Computed values

Calculations on Ga₂MoO₆ (P4₂/mnm) with r²SCAN+rVV10 yield a formation energy from the elements of -2.07 eV/atom.